First-principles data

Gd5CoSb2 in Pnma; r²SCAN+rVV10; electrons per atom (filled shells, Sb 5s): 1.5; band centre from the Fermi level (filled shells, Sb 5s): -9.82 eV; electrons per atom (filled shells, Sb 5p): 3.8; band centre from the Fermi level (filled shells, Sb 5p): -3.02 eV
Dy3Cu4Si4 in Immm; r²SCAN; electrons per atom (filled shells, Dy 5d): 2.4; band centre from the Fermi level (filled shells, Dy 5d): -2.79 eV; electrons per atom (filled shells, Cu 3d): 9.7; band centre from the Fermi level (filled shells, Cu 3d): -3.45 eV; electrons per atom (filled shells, Si 3p): 3.2; band centre from the Fermi level (filled shells, Si 3p): -2.94 eV
Zr3Hf4ScN8 in R-3m; r²SCAN; electrons per atom (filled shells, N 2p): 4.2; band centre from the Fermi level (filled shells, N 2p): -5.50 eV
Au2BaGeSe4 in I222; r²SCAN+rVV10; electrons per atom (filled shells, Ge 4p): 2.3; electrons per atom (filled shells, Se 4p): 4.7; band centre from the valence band top (filled shells, Se 4p): -3.42 eV
Pt2SrBa2 in P4/mbm; r²SCAN; electrons per atom (filled shells, Ba 5p): 6.0; band centre from the Fermi level (filled shells, Ba 5p): -13.72 eV; electrons per atom (filled shells, Pt 5d): 9.6; band centre from the Fermi level (filled shells, Pt 5d): -2.47 eV
KCoTiSe3 in P21/m; r²SCAN; electrons per atom (filled shells, K 3p): 6.0; band centre from the valence band top (filled shells, K 3p): -14.61 eV; electrons per atom (filled shells, Co 3d): 7.7; band centre from the valence band top (filled shells, Co 3d): -2.42 eV; electrons per atom (filled shells, Ti 3d): 2.7; band centre from the valence band top (filled shells, Ti 3d): -2.69 eV
K2TeO3 in P-3; r²SCAN; electrons per atom (filled shells, K 3p): 6.0; band centre from the valence band top (filled shells, K 3p): -11.76 eV; electrons per atom (filled shells, Te 5s): 1.2; band centre from the valence band top (filled shells, Te 5s): -7.94 eV; electrons per atom (filled shells, Te 5p): 2.1; band centre from the valence band top (filled shells, Te 5p): -3.57 eV
ZrPt6In in P4/mmm; r²SCAN; electrons per atom (filled shells, In 5p): 2.1; band centre from the Fermi level (filled shells, In 5p): -4.77 eV
Ga2Rh2La3 in Pbcm; r²SCAN; electrons per atom (filled shells, La 5d): 2.1; band centre from the Fermi level (filled shells, La 5d): -2.09 eV; electrons per atom (filled shells, La 4f): 0.2; band centre from the Fermi level (filled shells, La 4f): -1.61 eV; electrons per atom (filled shells, Rh 4d): 8.3; band centre from the Fermi level (filled shells, Rh 4d): -2.47 eV
Hf2Mo3Si in P63/mmc; r²SCAN; electrons per atom (filled shells, Hf 5d): 2.9; band centre from the Fermi level (filled shells, Hf 5d): -1.84 eV; electrons per atom (filled shells, Mo 4d): 5.3; band centre from the Fermi level (filled shells, Mo 4d): -2.30 eV; electrons per atom (filled shells, Si 3p): 2.9; band centre from the Fermi level (filled shells, Si 3p): -3.64 eV
Al3PdCa in I4mm; r²SCAN; electrons per atom (filled shells, Pd 4d): 9.4; band centre from the Fermi level (filled shells, Pd 4d): -3.78 eV; electrons per atom (filled shells, Al 3p): 2.3; band centre from the Fermi level (filled shells, Al 3p): -2.88 eV
NiY2C4 in Ibam; r²SCAN; electrons per atom (filled shells, Y 4d): 1.9; band centre from the Fermi level (filled shells, Y 4d): -3.91 eV; electrons per atom (filled shells, Ni 3d): 8.7; band centre from the Fermi level (filled shells, Ni 3d): -2.55 eV; electrons per atom (filled shells, C 2p): 3.2; band centre from the Fermi level (filled shells, C 2p): -5.19 eV
ZnFeLa4 in C2/c; r²SCAN; electrons per atom (filled shells, La 5d): 2.4; band centre from the Fermi level (filled shells, La 5d): -1.25 eV; electrons per atom (filled shells, La 4f): 0.1; band centre from the Fermi level (filled shells, La 4f): -0.93 eV; electrons per atom (filled shells, Fe 3d): 6.7; band centre from the Fermi level (filled shells, Fe 3d): -2.20 eV
SnZn3Ni4 in I4/mmm; r²SCAN; electrons per atom (filled shells, Ni 3d): 9.1; band centre from the Fermi level (filled shells, Ni 3d): -1.90 eV; electrons per atom (filled shells, Zn 3d): 10; band centre from the Fermi level (filled shells, Zn 3d): -7.56 eV; electrons per atom (filled shells, Sn 5s): 1.5; band centre from the Fermi level (filled shells, Sn 5s): -8.82 eV
C21H14IN in P-1; r²SCAN+rVV10; electrons per atom (filled shells, C 2p): 2.8; band centre from the valence band top (filled shells, C 2p): -4.81 eV; electrons per atom (filled shells, H 1s): 0.7; band centre from the valence band top (filled shells, H 1s): -5.87 eV; electrons per atom (filled shells, N 2p): 3.5; band centre from the valence band top (filled shells, N 2p): -3.47 eV
Li3MnCr2Se6 in C2/m; r²SCAN; electrons per atom (filled shells, Mn 3d): 5.3; band centre from the Fermi level (filled shells, Mn 3d): -3.41 eV; electrons per atom (filled shells, Cr 3d): 4.7; band centre from the Fermi level (filled shells, Cr 3d): -2.40 eV; electrons per atom (filled shells, Se 4p): 4.9; band centre from the Fermi level (filled shells, Se 4p): -2.97 eV
BeRb3H5 in I4/mcm; r²SCAN; electrons per atom (filled shells, Rb 4p): 6.0; band centre from the valence band top (filled shells, Rb 4p): -10.69 eV; electrons per atom (filled shells, H 1s): 1.3; band centre from the valence band top (filled shells, H 1s): -1.74 eV
SnCu2RbF8 in P-1; r²SCAN+U; electrons per atom (filled shells, Rb 4p): 6.0; band centre from the Fermi level (filled shells, Rb 4p): -10.50 eV; electrons per atom (filled shells, Cu 3d): 9.5; band centre from the Fermi level (filled shells, Cu 3d): -2.98 eV; electrons per atom (filled shells, Sn 5s): 0.5; band centre from the Fermi level (filled shells, Sn 5s): -9.92 eV
SmLiGe in P-62m; r²SCAN; electrons per atom (filled shells, Sm 5d): 2.1; band centre from the Fermi level (filled shells, Sm 5d): -1.83 eV; electrons per atom (filled shells, Ge 4s): 1.4; band centre from the Fermi level (filled shells, Ge 4s): -7.81 eV; electrons per atom (filled shells, Ge 4p): 3.5; band centre from the Fermi level (filled shells, Ge 4p): -1.53 eV
VO(HPO4)·2H2O in P21/c; r²SCAN+U+rVV10; electrons per atom (filled shells, V 3d): 3.0; band centre from the valence band top (filled shells, V 3d): -3.25 eV; electrons per atom (filled shells, H 1s): 0.4; band centre from the valence band top (filled shells, H 1s): -8.29 eV; electrons per atom (filled shells, P 3p): 1.1; band centre from the valence band top (filled shells, P 3p): -6.45 eV
GaIn3Sc12 in P4/mmm; r²SCAN; electrons per atom (filled shells, Sc 3d): 1.8; band centre from the Fermi level (filled shells, Sc 3d): -1.07 eV; electrons per atom (filled shells, In 5s): 1.2; band centre from the Fermi level (filled shells, In 5s): -5.91 eV; electrons per atom (filled shells, In 5p): 2.9; band centre from the Fermi level (filled shells, In 5p): -1.93 eV
YBaBO4 in P21/m; r²SCAN; electrons per atom (filled shells, Ba 5p): 5.9; band centre from the valence band top (filled shells, Ba 5p): -10.74 eV; electrons per atom (filled shells, Y 4d): 1.2; band centre from the valence band top (filled shells, Y 4d): -2.45 eV; electrons per atom (filled shells, B 2p): 1.0; band centre from the valence band top (filled shells, B 2p): -4.17 eV
AgGa8Al2 in P4/mmm; r²SCAN; electrons per atom (filled shells, Ag 4d): 9.7; band centre from the Fermi level (filled shells, Ag 4d): -5.42 eV; electrons per atom (filled shells, Ga 4s): 1.2; band centre from the Fermi level (filled shells, Ga 4s): -5.60 eV; electrons per atom (filled shells, Ga 4p): 1.9; band centre from the Fermi level (filled shells, Ga 4p): -4.33 eV
Zn2Pd in Cmm2; r²SCAN; electrons per atom (filled shells, Pd 4d): 9.6; band centre from the Fermi level (filled shells, Pd 4d): -3.40 eV; electrons per atom (filled shells, Zn 3d): 10; band centre from the Fermi level (filled shells, Zn 3d): -7.63 eV
L21 SnZrPd2; r²SCAN; electrons per atom (filled shells, Sn 5p): 3.0; band centre from the Fermi level (filled shells, Sn 5p): -3.55 eV
Cs2GaH3P4O14 in P21/c; r²SCAN; electrons per atom (filled shells, H 1s): 0.4; band centre from the valence band top (filled shells, H 1s): -7.48 eV; electrons per atom (filled shells, P 3p): 1.1; band centre from the valence band top (filled shells, P 3p): -5.21 eV; electrons per atom (filled shells, O 2p): 5.0; band centre from the valence band top (filled shells, O 2p): -2.68 eV
FeNi4Al5 in P4/mmm; r²SCAN; electrons per atom (filled shells, Fe 3d): 6.9; band centre from the Fermi level (filled shells, Fe 3d): -2.48 eV; electrons per atom (filled shells, Ni 3d): 9.0; band centre from the Fermi level (filled shells, Ni 3d): -2.43 eV; electrons per atom (filled shells, Al 3p): 2.4; band centre from the Fermi level (filled shells, Al 3p): -4.50 eV
NaTiO5As in P21/c; r²SCAN; electrons per atom (filled shells, Ti 3d): 1.9; band centre from the valence band top (filled shells, Ti 3d): -2.59 eV; electrons per atom (filled shells, As 4s): 0.5; band centre from the valence band top (filled shells, As 4s): -8.24 eV; electrons per atom (filled shells, As 4p): 1.2; band centre from the valence band top (filled shells, As 4p): -4.68 eV
GaInBa3Si2 in Imm2; r²SCAN; electrons per atom (filled shells, Ga 4s): 1.2; band centre from the Fermi level (filled shells, Ga 4s): -6.52 eV; electrons per atom (filled shells, Ga 4p): 2.6; band centre from the Fermi level (filled shells, Ga 4p): -2.55 eV; electrons per atom (filled shells, Si 3p): 3.6; band centre from the Fermi level (filled shells, Si 3p): -1.73 eV
NpY2Cs3Te6 in C2/m; r²SCAN+rVV10; electrons per atom (filled shells, Cs 5p): 6.0; band centre from the valence band top (filled shells, Cs 5p): -9.10 eV; electrons per atom (filled shells, Y 4d): 1.8; electrons per atom (filled shells, Np 6d): 1.9; electrons per atom (filled shells, Np 5f): 4.2; band centre from the valence band top (filled shells, Np 5f): -0.44 eV
In3RuY3Si2 in P-62m; r²SCAN; electrons per atom (filled shells, Y 4d): 2.1; band centre from the Fermi level (filled shells, Y 4d): -2.37 eV; electrons per atom (filled shells, Ru 4d): 7.5; band centre from the Fermi level (filled shells, Ru 4d): -1.57 eV; electrons per atom (filled shells, In 5s): 1.0; band centre from the Fermi level (filled shells, In 5s): -6.20 eV
PuHgTl2Cl6 in R3; r²SCAN+U; electrons per atom (filled shells, Tl 6s): 2.0; band centre from the valence band top (filled shells, Tl 6s): -3.15 eV; electrons per atom (filled shells, Tl 6p): 0.7; electrons per atom (filled shells, Hg 5d): 10; band centre from the valence band top (filled shells, Hg 5d): -3.77 eV; electrons per atom (filled shells, Pu 6d): 2.2